Computed values

Formula; Space group; Case; Method; Remark; Result
AlZr3; Pm-3m; native Al interstitial (Al(i)); r2SCAN; not checked against measurements; "migration volume -0.2 Å³; Vineyard attempt frequency 2.8 THz; magnitude of the saddle's imaginary frequency 1.7 THz"
scandium monosilicide (ScSi); Cmcm; native Si interstitial (Si(i)); r2SCAN; not checked against measurements; "migration volume (along a) 7.9 Å³; Vineyard attempt frequency (along a) 12 THz; magnitude of the saddle's imaginary frequency (along a) 4.1 THz"
Al3Lu; Pm-3m; Al on Lu's site paired with one Lu vacancy; r2SCAN; "not checked against measurements; a lower path may exist"; "migration volume 13.9 Å³; Vineyard attempt frequency 410 THz; magnitude of the saddle's imaginary frequency 2.1 THz"
Ru2Si; Pnma; native Si interstitial (Si(i)); r2SCAN; "not checked against measurements; a lower path may exist"; "migration volume (along b) 0.7 Å³; Vineyard attempt frequency (along b) 1.8 THz; magnitude of the saddle's imaginary frequency (along b) 1.6 THz"
ZrAl; Cmcm; Al vacancy; r2SCAN; "not checked against measurements; uses lower magnetic states in which it wasn't relaxed"; "migration volume (along a) 3.5 Å³; Vineyard attempt frequency (along a) 45 THz; magnitude of the saddle's imaginary frequency (along a) 4.8 THz"
dinickel silicide (Ni2Si); Pnma; Ni_Si–V_Si defect complex; r2SCAN; "not checked against measurements; a lower path may exist; uses lower magnetic states in which it wasn't relaxed"; "migration volume (along a) 5.0 Å³; Vineyard attempt frequency (along a) 18 THz; magnitude of the saddle's imaginary frequency (along a) 5.1 THz"
WAl5; P6_322; W_Al–V_Al defect complex; r2SCAN; "not checked against measurements; a lower path may exist"; "migration volume (in the basal plane) 2.5 Å³; Vineyard attempt frequency (in the basal plane) 5.0 THz; magnitude of the saddle's imaginary frequency (in the basal plane) 1.5 THz"
lanthanum disilicide (LaSi2); I4_1/amd; vacant Si site (Va(Si)); r2SCAN; not checked against measurements; "migration volume (in the basal plane) -2.4 Å³; Vineyard attempt frequency (in the basal plane) 65 THz; magnitude of the saddle's imaginary frequency (in the basal plane) 4.4 THz"
Mo3Al8; C2/m; vacant Mo site (Va(Mo)), unit cell angle β = 101°; r2SCAN; "not checked against measurements; a lower path may exist; uses lower magnetic states in which it wasn't relaxed"; "migration volume (along b) 0.9 Å³; Vineyard attempt frequency (along b) 380 THz; magnitude of the saddle's imaginary frequency (along b) 2.3 THz"
diplatinum silicide (Pt2Si); I4/mmm; Si_Pt–V_Pt defect complex; r2SCAN; "not checked against measurements; a lower path may exist"; "migration volume (along c) 5.0 Å³; Vineyard attempt frequency (along c) 2.0 THz; magnitude of the saddle's imaginary frequency (along c) 1.8 THz"
zirconium monosilicide (ZrSi); Cmcm; vacant Si site (Va(Si)); r2SCAN; "not checked against measurements; a lower path may exist"; "migration volume (along b) 16.4 Å³; Vineyard attempt frequency (along b) 11 THz; magnitude of the saddle's imaginary frequency (along b) 3.9 THz"
tantalum disilicide (TaSi2); P6_222; Ta_Si–V_Si defect complex; r2SCAN; not checked against measurements; "migration volume (along c) 3.4 Å³; Vineyard attempt frequency (along c) 11 THz; magnitude of the saddle's imaginary frequency (along c) 3.0 THz"
Al3Nb; I4/mmm; Al vacancy, D022 structure; r2SCAN; not checked against measurements; "migration volume (in the basal plane) 1.4 Å³; Vineyard attempt frequency (in the basal plane) 16 THz; magnitude of the saddle's imaginary frequency (in the basal plane) 3.6 THz"
palladium monosilicide (PdSi); Pnma; native Si interstitial (Si(i)); r2SCAN; "not checked against measurements; its lowest form is Si on Pd's site plus Pd interstitial"; "migration volume (along b) -2.6 Å³; Vineyard attempt frequency (along b) 190 THz; magnitude of the saddle's imaginary frequency (along b) 1.8 THz"
HfAl; Cmcm; interstitial Al; r2SCAN; not checked against measurements; "migration volume (along a) -1.7 Å³; Vineyard attempt frequency (along a) 13 THz; magnitude of the saddle's imaginary frequency (along a) 1.5 THz"
lutetium monosilicide (LuSi); Cmcm; Lu_Si–V_Si defect complex; r2SCAN; "not checked against measurements; a lower path may exist"; "migration volume (along b) 15.4 Å³; Vineyard attempt frequency (along b) 25 THz; magnitude of the saddle's imaginary frequency (along b) 2.4 THz"
niobium disilicide (NbSi2); P6_222; vacant Si site (Va(Si)); r2SCAN; not checked against measurements; "migration volume (along c) 2.2 Å³; Vineyard attempt frequency (along c) 8.7 THz; magnitude of the saddle's imaginary frequency (along c) 4.0 THz"
nickel monosilicide (NiSi); Pnma; Ni_Si–V_Si defect complex; r2SCAN; "not checked against measurements; its lowest form is Ni vacancy plus 2 × Ni on Si's site; a lower path may exist; uses lower magnetic states in which it wasn't relaxed"; "migration volume (along a) 9.0 Å³; Vineyard attempt frequency (along a) 0.30 THz; magnitude of the saddle's imaginary frequency (along a) 1.9 THz"
yttrium monosilicide (YSi); Cmcm; native Y interstitial (Y(i)); r2SCAN; not checked against measurements; "migration volume (along c) 8.3 Å³; Vineyard attempt frequency (along c) 9.3 THz; magnitude of the saddle's imaginary frequency (along c) 2.0 THz"
hafnium monosilicide (HfSi); Pnma; V_Hf–V_Si complex; r2SCAN; "not checked against measurements; a lower path may exist"; "migration volume (along a) -1.8 Å³; Vineyard attempt frequency (along a) 60 THz; magnitude of the saddle's imaginary frequency (along a) 1.4 THz"
Mo5Si3; I4/mcm; interstitial Si; r2SCAN; not checked against measurements; "migration volume (in the basal plane) 4.1 Å³; Vineyard attempt frequency (in the basal plane) 5.4 THz; magnitude of the saddle's imaginary frequency (in the basal plane) 1.4 THz"
copper dialuminide (CuAl2); I4/mcm; V_Cu–V_Al complex; r2SCAN; "not checked against measurements; a lower path may exist"; "migration volume (in the basal plane) 4.0 Å³; Vineyard attempt frequency (in the basal plane) 3.6 THz; magnitude of the saddle's imaginary frequency (in the basal plane) 3.5 THz"
Al3Cu2; P-3m1; Al_Cu–V_Cu defect complex; r2SCAN; "not checked against measurements; a lower path may exist"; "migration volume (along c) 1.9 Å³; Vineyard attempt frequency (along c) 390 THz; magnitude of the saddle's imaginary frequency (along c) 2.2 THz"
zirconium disilicide (ZrSi2); Cmcm; vacant Si site (Va(Si)); r2SCAN; not checked against measurements; "migration volume (along b) 4.7 Å³; Vineyard attempt frequency (along b) 8.4 THz; magnitude of the saddle's imaginary frequency (along b) 4.6 THz"